| compound | space group | system | functional | remark | result |
|---|---|---|---|---|---|
| cubic Al2Au | Fm-3m, No. 225 | phosphorus trapped by the gold vacancy, P next to 8 Al | r²SCAN | - | d_min(P-Al) 2.67 Å; P offset from the closest perfect-lattice Au position (a vacancy) 0.00 Å |
| amorphous indium gallium zinc oxide with an atomic ratio of In:Ga:Zn = 1:3:6 | - | O atom (bonded to 2 Ga and 1 Zn; 3.15 Å from the defect) at an O vacancy holding two H (charge +2; as one H on metal and a hydroxyl; the missing O was bonded to 2 Ga and 1 Zn; nearest metals Ga at 1.8 Å, Ga at 1.9 Å, Zn at 2.6 Å, Zn at 3.2 Å and Ga at 3.4 Å) | r²SCAN | not checked against measurements; a learned potential made the glass; without the cell's charged background, about 0.2 eV higher per unit of positive charge; with the core hole its sign may differ | O 1s XPS binding energy shift (initial-state approximation) referenced to the mean of all O sites in the defect-free film -0.45 eV; O 1s binding energy shift without final-state effects, relative to the same atom in the absence of the defect 0.13 eV |
| decomposition of chemisorbed or physisorbed CH3CHCHC to surface-bound CH3CCHC and H on Co/Si-terminated CoSi2(110) | - | - | harmonic transition-state theory on r2SCAN+rVV10//rev-vdW-DF2 | the same calculation in rev-vdW-DF2 missed its lab check on barriers | log10 of the forward rate constant in s⁻¹ at 200 °C 7.8; log10 of the forward rate constant in s⁻¹ at 300 °C 8.7; log10 of the forward rate constant in s⁻¹ at 400 °C 9.3; log10 of the site-normalized backward rate constant in s⁻¹ at unit coverages, 300 °C 9.0 |
| gas-phase ion-pair formation e⁻ + HNMe2 → NMe2⁺ (rearranged) + H⁻ + e⁻ | - | parent molecule: dimethylamine | B2GP-PLYP-D3(BJ)//ωB97X-D3(BJ) | not checked against measurements | thermochemical onset at 0 K 9.09 eV |
| Mg on Ru's site in amorphous Ru46W28N26 | - | mean over sites | RPBE on r2SCAN geometries | not checked against measurements; a learned potential made the glass; the glass settled further at some sites; only 2 sites gave a value | E_sub with μ_Mg and μ_Ru set to the bulk elements -0.16 eV |
| Al-terminated NiAl(100) surface reaction Cp → cyclo[CCHCHCHCH] + H (all species adsorbed) | - | - | harmonic transition-state theory on optB88-vdW//rev-vdW-DF2 | the same calculation in rev-vdW-DF2 missed its lab check on barriers; a much lower path may exist | log10 of the forward rate constant in s⁻¹ at 200 °C -2.8; log10 of the forward rate constant in s⁻¹ at 300 °C 0.0; log10 of the forward rate constant in s⁻¹ at 400 °C 1.9; log10 of the site-normalized backward rate constant in s⁻¹ at unit coverages, 300 °C 0.1 |
| Ti-doped α-Ga2O3 (space group R-3c), 1.56% Ti on the Ga sublattice, 6.5×10²⁰ cm⁻³ | - | periodic array of neutral dopants, at the undoped r2SCAN lattice, site symmetry 1, no spin-orbit coupling | LAK on r2SCAN geometries | not checked against measurements; another form is close in energy, and other methods may prefer it | doped-to-undoped conduction band velocity ratio at the filling level for one electron per dopant, corrected for supercell band folding 0.97; spectral weight of the unfolded conduction band at the hypothetical EF for n = N_dopant 96 %; contribution of titanium orbitals to the conduction band at the hypothetical Fermi surface for one electron per dopant 1.8 %; projected weight of the undoped conduction band on the atom to be replaced, at the level one electron per dopant would reach 0.9 % |
| amorphous indium gallium zinc oxide with an atomic ratio of In:Ga:Zn = 3:1:2 | - | In atom (bonded to 5 O; 3.99 Å from the defect) at interstitial H (charge +1; as a hydroxyl; nearest metals Zn at 2.3 Å, Zn at 2.5 Å, Zn at 2.8 Å, Ga at 3.1 Å and Zn at 3.1 Å) | r²SCAN | not checked against measurements; a learned potential made the glass; without the cell's charged background, about 0.2 eV higher per unit of positive charge; with the core hole its sign may differ | In 1s XPS binding energy shift (initial-state approximation) referenced to the mean of all In sites in the defect-free film -0.05 eV; In 1s binding energy shift without final-state effects, relative to the same atom in the absence of the defect 0.10 eV |
| reaction [Sn(C2H3O2)(OH)3(H2O)2] + C2H4O2 ⇌ [Sn(C2H3O2)2(OH)2(H2O)2] + H2O in aqueous solution | - | ligand, in any protonation state: acetate | ωB97M-V/C-PCM//B3LYP-D4 with no outer waters | not checked against measurements, and ωB97M-V/SMD's mean absolute error on binding constants is 9.3 log units | log10 equilibrium constant (25 °C) 2.5 |
| otherwise H-covered Si(001)-2×1 | - | band of the bend of SiH bonded to three Si (the lower in wavenumber of 2 such; one mode per cell) at the reacting site after the step BH3(g) → BH2* + H* (at neighbouring atoms of two dimers in one row (bare Si and bare Si)), 2.4 nm² cell | r2SCAN+rVV10 | the product may have lower forms | wave number (harmonic) 607 cm-1; harmonic frequency with H replaced by D 457 cm-1 |
| cubic Mo3Si | Pm-3n, No. 223 | Cr3Si-type structure, in shear on (001) along [110], other stresses relaxed | r²SCAN | - | ε⊥ (normal to the slip plane) at shear strain γ = 21% 1.7 %; ε⊥ (normal to the slip plane) at shear strain γ = 24.5% 2.3 %; ε⊥ (normal to the slip plane) at shear strain γ = 28% 3.1 %; ε⊥ (normal to the slip plane) at shear strain γ = 31.5% 3.9 %; ε⊥ (normal to the slip plane) at shear strain γ = 35% 5.3 % |
| outward boron transport at the WSi2(112) surface (tetragonal phase, Si termination) | - | 1.2 B atoms/nm², from its most stable site up to 2.15 Å deep to that on the surface | RPBE on rescaled rev-vdW-DF2 geometries | not checked against measurements | overall activation barrier Ea (not ZPE-corrected) 0.72 eV |